With TM, we obtain for the point defect Mg_Ba^× in Ba2Ga3Mg6 [P31m] (33-atom supercell, referenced to the pure elements) (remark: doubtful: it includes the strain energy of another functional's geometry) an energy of formation of 1.94 eV.
Calculations on a neutral Cu vacancy in La2Pd2Cu [Immm] (40-atom cell, from the pure elements) with r²SCAN yield an energy of formation of 0.94 eV.
Calculations on the point defect V_N^× in C3N [Cmmm] (32-atom supercell, C-rich conditions) with r2SCAN+D4 yield an energy of formation of 4.57 eV.
With r²SCAN, we obtain for the point defect V_Ta^× (next to 8 Ta) in Ta3Ti [P4/mmm] (32-atom supercell, Ti-rich conditions) an energy of formation of 2.64 eV.